1. short-circuited Pt(111)/wurtzite Al<sub>0.67</sub>Sc<sub>0.33</sub>N(0001)/Pt(111) capacitor, 8 cation planes thick, ordered alloy with zigzag chains of the rarer cation, fcc Pt strained to fit the film, single domain, with 1 N added for each outermost cation at its top interface, at the top electrode: RPBE on r²SCAN+rVV10 geometries (remark: the same calculation in r2SCAN+rVV10 missed its lab check; an interface reacted; includes any change in the interface's bonding) electron barrier with polarization pointing away from the electrode minus that with it pointing toward the electrode 0.49 eV
2. ferroelectric Pca2_1 Hf<sub>0.5</sub>Zr<sub>0.5</sub>O<sub>2</sub>(001) film sandwiched between Ta(110) electrodes under short-circuit conditions, 8-cation-layer monodomain ordered-alloy film, abrupt interfaces, body-centered cubic tantalum strained to match, cubic fluorite as the polarization reference: TASK on r²SCAN+rVV10 geometries (remark: the same calculation in r2SCAN+rVV10 missed its lab check; includes any change in the interface's bonding) electron barrier with polarization pointing away from the electrode minus that with it pointing toward the electrode -0.41 eV
3. (0001)-oriented wurtzite AlN between short-circuited vanadium-terminated VN(111) electrodes, thickness 8 cation planes, B1-VN strained in plane to the ferroelectric, atomically sharp interfaces, monodomain: r²SCAN+rVV10 (remark: this method missed its lab check; the electrode is strained by up to 5.6%; an electrode reconstructed; includes any change in the interface's bonding) electron barrier with polarization pointing away from the electrode minus that with it pointing toward the electrode -1.37 eV, change in electron Schottky barrier height on polarization reversal, scaled to a thick film (P away from minus toward the electrode) -1.30 eV, effective electrode screening length (λ<sub>eff</sub>) -0.043 Å
4. short-circuited Rh(001)/wurtzite AlN(0001)/Rh(001) capacitor, idealized single-domain stack with sharp interfaces, film of 8 cation planes, its in-plane lattice imposed on cubic close-packed Rh: PBEsol with a finer k-mesh on r²SCAN+rVV10 geometries (remark: the same calculation in r2SCAN+rVV10 missed its lab check; includes any change in the interface's bonding) electron barrier with polarization pointing away from the electrode minus that with it pointing toward the electrode 0.03 eV